First-principles data

[HSE06 ΔSCF on r2SCAN+rVV10 geometries] clean α-Al2O3(0001), surface Al atom (bonded to 3 O, and to F of the adsorbate; 0.2 Å above the adsorbate-free surface's top heavy atom) beside intact adsorbed SF6, surface coverage 0.73 nm⁻² (remark: its lab check passed, but had no case like this): XPS chemical shift of Al 2p3/2 from the substrate component = 0.44 eV